Simulation summary

rubidium mercury tin iodide (Rb2Hg2SnI4) [I4/mmm], (101) surface, d_slab = 6.3 Å / hybrid DFT (HSE06) / E_vac − E_CBM: 3.36 eV
LuZnPO [C2/m] / DFT (r2SCAN) / hole effective mass (harmonic mean over directions): 0.361 mₑ
Pb6S2SeTe3 [C2], neutral point defect Se(S) (site 1 of 2), periodic cell with 36 atoms / DFT (r2SCAN) / mean outward displacement of first-shell atoms from the defect site: 0.055 Å / maximum host-atom displacement: 0.173 Å
Hf-Ti-V-Mo compound HfTi3V6Mo4 [Cm] / hybrid DFT (HSE06) (remark: doubtful: the reference from which the result counts may be unsound) / energy of mixing ΔE_mix (reference states: Ti2V3Mo2 and Hf2V3Mo2, both in space group R-3m): 5.243 meV per atom